Computed values

ordered Ga0.5Al0.5Te0.5S0.5 (space group P3m1), under biaxial strain of -0.8% in the (0001) plane
functional: rev-vdW-DF2
volume: 26.1 Å³/atom

ordered Mg0.2Cd0.8Te (space group R3m)
functional: vdW-DF3-opt1
mean electron mass: 0.07 m_e

SbScSeSTe (space group Cm)
functional: PBE0
computed band gap: 1.73 eV

PbSe2 (space group Fd-3m)
functional: PET-OMat-S (machine-learned potential)
energy of formation: -0.03 eV/atom

In3Al2GaSb6 (space group P31m), +1.5% biaxial strain in the (0001) plane
functional: r2SCAN
energy relative to the unstrained cell: 4.745 meV/atom
mean in-plane stress, positive in tension: 1.539 GPa

AlCa2Rh3 (space group R-3m)
functional: PET-OMat-S (machine-learned potential)
volume: 18.2 Å³/atom

Cu2RuV (space group P4/mmm)
functional: SOGGA
elastic constant C13: 168.6 GPa
elastic constant C33: 305.1 GPa
elastic constant C44: 132.5 GPa
Poisson's ratio (Hill average): 0.347

InO4Rb2Tl (space group P2/m), under biaxial strain of -2% in the (010) plane
functional: r2SCAN
longest distance from In to its first shell of neighbours: 2.265 Å
strain normal to the (010) plane: 1.767 %